We ran rev-vdW-DF2//r²SCAN+rVV10 on the reaction Ru(tmm)(CO)3 → Ru(tmm)(CO)2* + CO (Ru(tmm)(CO)3 = tricarbonyl(trimethylenemethane)ruthenium) at a full inhibitor layer of acetylacetone (enol) (bound by Hacac + OH* → C5H7O2* + H2O; 3.0 per nm²), less one molecule per cell, on monoclinic ZrO$_2$(-111), hydroxylated (4.5 bridging OH per nm²) (1.33 nm² supercell) (remark: not checked against measurements; a spectator ligand has slipped on or left its metal; the reference layer relaxed to a lower form) and found that its ΔE‡ relative to the separated reactants is 1.61 eV, its surface reaction barrier starting from the adsorbed state is 2.10 eV, its ΔE$_{TS}$, inhibited minus uninhibited surface, each at its best site is 0.69 eV, its ΔE$_r$ for forming the adsorbed products from the non-interacting reactants is 1.32 eV and its reaction energy to the fully separated products, referenced to the separated reactants is 1.44 eV.